Simulation summary

1. YScMn2CSi2 in Cm: r²SCAN net magnetization 0.5 μ_B/atom
2. LaIrSn3 in I4mm, (100) surface, 7.1 Å thick film: r²SCAN ⟨d_NN⟩ 2.744 Å, distance between the top and bottom atomic planes of the slab 5.188 Å, minimum nearest-neighbour distance 2.523 Å